1. SiMe3F adsorbed on bare anatase TiO2(101), coverage 0.86 per nm², reacted: split into SiC3H9 (on O) and F (on Ti), 1 Si-F bond opened: r²SCAN+rVV10 (remark: not checked against measurements; other products may be lower) energy change on reactive adsorption of the gas-phase molecule (negative if exothermic) -1.19 eV
2. N2O/Ti(0001), clean surface, coverage 0.84 per nm², reacted: split into N2 (on Ti) and O (on Ti), 1 N-O bond opened: rev-vdW-DF2 (remark: the same calculation in r2SCAN+rVV10 missed its lab check; the program warned about an electronic state; other products may be lower) energy change on reactive adsorption of the gas-phase molecule (negative if exothermic) -10.22 eV
3. tricarbonyl(2,3-dimethylbutadiene)ruthenium adsorbed on W(110), with half a layer of O in threefold hollows (2×1), coverage 0.88 per nm², reacted: split into RuC8H10O2 (on W) and CO (on W), 1 Ru-C bond opened: r²SCAN+rVV10 (remark: not checked against measurements; other products may be lower) energy change on reactive adsorption of the gas-phase molecule (negative if exothermic) -2.00 eV
4. SiH2I2 adsorbed on bare cubic TaN(100), distorted, coverage 0.65 per nm², reacted: split into SiH2I (on Ta) and I (on Ta), 1 I-Si bond opened: vdW-DF2 (remark: the same calculation in r2SCAN+rVV10 missed its lab check; the thin slab distorts; the surface is metastable, as it has a lower form; other products may be lower) energy change on reactive adsorption of the gas-phase molecule (negative if exothermic) -2.99 eV
5. SiH(NMe2)3 adsorbed on bare amorphous InGaZnO4, coverage 0.86 per nm², reacted: split into SiC6H18N3 (on O and Zn) and H (on Ga), 1 Si-H bond opened: r²SCAN+rVV10 (remark: not checked against measurements; one small patch, and a learned potential made the glass; other products may be lower) energy change on reactive adsorption of the gas-phase molecule (negative if exothermic) -3.19 eV
6. adsorbed SiF2 on amorphous SiO2 at an OH coverage of 4.1 groups per nm², coverage 0.69 per nm², reacted: its Si on 1 O and 1 Si, inserted into a surface bond, and in the surface 1 Si-O bond opened: RPBE-D3//r²SCAN+rVV10 (remark: the same calculation in r2SCAN+rVV10 missed its lab check; one small patch, and a learned potential made the glass; the surface is metastable, as it has a lower form; other products may be lower) energy change on reactive adsorption of the gas-phase molecule (negative if exothermic) -1.40 eV
7. TaCl5 bound to hydroxylated bixbyite-phase Y2O3(111), areal density of bridging OH 3.1/nm², coverage 0.52 per nm², reacted: split into TaCl4 (on O and Y) and Cl (on Y), 1 Ta-Cl bond opened: r²SCAN+rVV10 (remark: not checked against measurements; other products may be lower) energy change on reactive adsorption of the gas-phase molecule (negative if exothermic) -4.62 eV
8. HfCp(NMe2)3 adsorbed on bare TiN(111), ending in Ti, coverage 0.68 per nm², reacted: split into HfC11H20N3 (on Ti) and 3 × H (on Ti), 3 Hf-C and 4 C-H bonds opened and 1 Hf-H bond formed: rev-vdW-DF2 (remark: the same calculation in r2SCAN+rVV10 missed its lab check; other products may be lower) energy change on reactive adsorption of the gas-phase molecule (negative if exothermic) -9.47 eV
9. 1,3-dimethylimidazol-2-ylidene adsorbed on Si(100)-(2×1), with one OH and one H on each dimer, and every OH on the same side of the row, coverage 0.85 per nm², reacted: C5H9N2 (with H from the surface, unbound): rev-vdW-DF2//r²SCAN+rVV10 (remark: not checked against measurements; other products may be lower) energy change on reactive adsorption of the gas-phase molecule (negative if exothermic) -1.27 eV
10. Hf(MeCp)2Me(OMe) adsorbed on bare β-Mo2N(001), coverage 0.69 per nm², reacted: split into HfC13H17O (on Mo) and CH3 (on Mo), 1 Hf-C bond opened: vdW-DF2 (remark: the same calculation in r2SCAN+rVV10 missed its lab check; the surface is metastable, as it has a lower form; other products may be lower) energy change on reactive adsorption of the gas-phase molecule (negative if exothermic) -1.10 eV
11. InMe3 adsorbed on chlorinated monoclinic HfO2(-111), with 2.3 terminal Cl and 6.9 bridging Cl per nm², coverage 0.76 per nm², reacted: split into InCH3 (unbound) and C2H6 (unbound), 2 In-C bonds opened and 1 C-C bond formed: ωB97M-V//r²SCAN+rVV10 (remark: not checked against measurements; other products may be lower) energy change on reactive adsorption of the gas-phase molecule (negative if exothermic) -0.69 eV
12. CO2 on Si0.5Ge0.5(100) whose Si–Ge dimers carry OH on Si and H on Ge, alternating sides along the row, coverage 0.82 per nm², reacted: 1 of its O on 1 Si, its C on 1 Ge, inserted into a surface bond, and in the surface 1 Ge-Si bond opened: rev-vdW-DF2//r²SCAN+rVV10 (remark: not checked against measurements; one random arrangement of the alloy; other products may be lower) energy change on reactive adsorption of the gas-phase molecule (negative if exothermic) -0.55 eV
13. SF4 adsorbed on the hydroxylated monoclinic ZrO2 (-111) surface (4.5 bridging OH/nm²), coverage 0.75 per nm², reacted: split into SF3 (on O and Zr) and F (on Zr), 1 S-F bond opened: ωB97M-V//r²SCAN+rVV10 (remark: not checked against measurements; other products may be lower) energy change on reactive adsorption of the gas-phase molecule (negative if exothermic) -1.41 eV
14. SiHCl3/Cu(111), clean surface, coverage 1.14 per nm², reacted: split into SiHCl2 (on Cu) and Cl (on Cu), 1 Si-Cl bond opened: vdW-DF2 (remark: the same calculation in r2SCAN+rVV10 missed its lab check; other products may be lower) energy change on reactive adsorption of the gas-phase molecule (negative if exothermic) -0.26 eV
15. AlCl3 adsorbed on clean tetragonal W2N(001) (β-Mo2N type), coverage 0.68 per nm², reacted: split into AlCl2 (on W) and Cl (on W), 1 Al-Cl bond opened: rev-vdW-DF2 (remark: the same calculation in r2SCAN+rVV10 missed its lab check; counts from the monomer, though the vapour can be largely dimers; the surface is metastable, as it has a lower form; other products may be lower) energy change on reactive adsorption of the gas-phase molecule (negative if exothermic) -3.57 eV
16. acetylacetone (enol) adsorbed on hydroxylated wurtzite ZnO(0001), with 5.6 bridging OH per nm², coverage 0.92 per nm², reacted: split into C5H7O2 (on Zn) and H (on O), 1 O-H bond opened: HSE06-D3//r²SCAN+rVV10 (remark: not checked against measurements; the slab has an unscreened polarization field; other products may be lower) energy change on reactive adsorption of the gas-phase molecule (negative if exothermic) -2.22 eV
17. acetone adsorbed on Ru(0001), with a full layer of H in fcc hollows, coverage 0.99 per nm², reacted: C3H7O (with H from the surface, on Ru): rev-vdW-DF2 (remark: not checked against measurements; other products may be lower) energy change on reactive adsorption of the gas-phase molecule (negative if exothermic) -0.82 eV
18. AlMe2(OiPr) adsorbed on β-Si3N4(0001) with 6.0 F and 6.0 NH per nm², coverage 0.67 per nm², reacted: split into AlC4H10OF (with F from the surface, on F) and CH3 (on Si), 1 Al-C bond opened: HSE06-D3//r²SCAN+rVV10 (remark: not checked against measurements; counts from the monomer, though the vapour can be largely dimers; other products may be lower) energy change on reactive adsorption of the gas-phase molecule (negative if exothermic) -1.43 eV
19. SiMe3(NMe2) adsorbed on Ir(111), with a quarter layer of O in fcc hollows (2×2), coverage 0.98 per nm², reacted: split into SiC4H12N (on Ir and O) and CH3 (on O), 1 Si-C bond opened: rev-vdW-DF2 (remark: not checked against measurements; other products may be lower) energy change on reactive adsorption of the gas-phase molecule (negative if exothermic) -1.83 eV
20. adsorbed SiH2Cl2 on clean InP(110), coverage 0.68 per nm², reacted: split into SiH2Cl (on P) and Cl (on In), 1 Si-Cl bond opened: ωB97M-V//r²SCAN+rVV10 (remark: the same calculation in r2SCAN+rVV10 missed its lab check; other products may be lower) energy change on reactive adsorption of the gas-phase molecule (negative if exothermic) -1.40 eV
21. adsorbed WCl6 on clean RuAl(110), coverage 1.00 per nm², reacted: split into WCl4 (on Al and Ru) and 2 × Cl (on Al and Ru), 2 W-Cl bonds opened: rev-vdW-DF2 (remark: the same calculation in r2SCAN+rVV10 missed its lab check; other products may be lower) energy change on reactive adsorption of the gas-phase molecule (negative if exothermic) -5.71 eV
22. adsorbed SiCl2 on amorphous Al2O3 at an OH coverage of 7.2 groups per nm², coverage 0.90 per nm², reacted: SiOHCl2 (with OH from the surface, on Al): RPBE-D3//r²SCAN+rVV10 (remark: not checked against measurements; one small patch, and a learned potential made the glass; the surface is metastable, as it has a lower form; other products may be lower) energy change on reactive adsorption of the gas-phase molecule (negative if exothermic) -1.77 eV